Simulation summary

- monoclinic Sn₂Ge₅Se₂Te₅ (Cm), S-on-Se substitution (next to 6 Ge), 1 in 6: MS2 (remark: doubtful: it includes the strain energy of another functional's geometry) ΔE_sub 0.09 eV
- BaPd4BiP2 (P4/mmm), Sb substituting for Bi, 1 in 4: PET-OMat-S (machine-learned potential) ΔE_sub -0.29 eV
- monoclinic Cu₂Ag₃La₂ (C2/m), neutral La vacancy defect, 28-atom cell, from the pure elements: PET-OMAD-S (machine-learned potential) energy of formation 2.53 eV
- tetragonal ZnAgAuPt (P4mm), Fe-on-Pt substitution, 1 in 8: PBEsol+DMFT largest screened d-shell local moment in the paramagnetic phase 2.734 Bohr magnetons, maximum equal-time d-shell moment 2.842 Bohr magnetons
- tetragonal GaAu₂CaGe (P4/nmm), neutral Ge vacancy defect, 30-atom cell: r²SCAN average outward relaxation of the first-neighbor shell around the defect -0.098 Å, maximum atomic displacement in the host lattice 0.145 Å
- tetragonal Al₄Ni₃Pt (I4/mmm), neutral antisite Ni on the Pt sublattice, 32-atom cell: PBEsol mean density of states in a window of roughly ±0.4 eV centred on EF 0.430 states/eV per atom
- USbS (P4/nmm), (100) surface, 8.0 Å film: LDA (remark: doubtful: it includes the strain energy of another functional's geometry) surface energy γ 0.96 J/m2
- Al₂S₃, Zn-on-Al substitution (6-fold site) in a sheet, 1 in 8: r2SCAN+rVV10 net spin magnetisation per cell 1 Bohr magnetons, largest atomic spin magnetic moment 0.224 Bohr magnetons
- cubic SrBaNaO₆I (F-43m): WC (remark: doubtful: the cell and its end members may not have kept one structure) formation energy referenced to the Fm-3m phases of NaBa₂O₆I and NaSr₂O₆I 5.605 meV per atom
- orthorhombic Bi₃Mg₃Ga₂ (Fmmm): HSE06 (remark: doubtful) mean density of states in a window of roughly ±0.4 eV centred on EF 0.385 states/eV per atom
- orthorhombic RbIO₂F₂ (Pca2₁), (100)-oriented surface, 4.2 Å film: SevenNet-0 (machine-learned potential) surface energy γ 0.13 J/m2
- monoclinic MnMgRbCl₆ (C2): PBEsol shear modulus (VRH average) 7.79 GPa, VRH Young's modulus 20.37 GPa, largest atomic spin magnetic moment 3.563 Bohr magnetons, polycrystalline Poisson's ratio ν (Hill average) 0.307, longitudinal sound velocity vl (polycrystalline) 3.358 km s⁻¹, polycrystalline transverse sound velocity 1.772 km s⁻¹
- Mg7In (Fm-3m): BEEF-vdW (remark: doubtful) mean density of states in a window of roughly ±0.4 eV centred on EF 0.423 states/eV per atom
- cubic GaMnIrFe (F-43m): HSE06 calculated energy gap 0.00 eV
- rhombohedral HfTeH₂ (R3m), neutral H vacancy defect (site 1 of 2), 64-atom cell: PBEsol calculated maximum bandgap in the neighbourhood of the Fermi energy 0.474 eV, calculated energy separation between the highest filled and lowest empty states 0.000 eV
- In3Al2PSb4 (Cm), (010) surface, 6.6 Å film: r²SCAN E_vac − E_VBM 5.04 eV
- CoAsTe (P213), S substituting for As, 1 in 16: MACE-MPA-0 (machine-learned potential) ΔE_sub -0.13 eV
- tetragonal Cu₂RhFe (I-4m2), (100)-oriented surface, 7.3 Å film: r²SCAN surface energy γ 2.11 J/m2
- monoclinic ZrLa₂MgO₆ (P2₁/c): PBEsol Debye characteristic temperature from elastic data 486.1 K
- half-Heusler MgLiN, neutral N vacancy defect, 48-atom cell, from the pure elements: PET-OMat-S (machine-learned potential) energy of formation 3.20 eV
- tetragonal IrCaP (I4₁md), (100)-oriented surface, 8.3 Å film: PBEsol surface energy γ 1.23 J/m2
- monoclinic W₅Si₃ (C2/c), Zr-on-W substitution (15-fold site), 1 in 20: HSE06 ΔE_sub -1.40 eV
- orthorhombic GaAlNi₈Fe₆ (Cmmm): r²SCAN magnetization M 1.39 Bohr magnetons per atom
- trigonal Pd₃Sc₂Mg (P-3m1), (10-10)-oriented surface, 11.9 Å film: vdW-DF3-opt1 mean density of states in a window of roughly ±0.2 eV centred on EF 0.619 states/eV per atom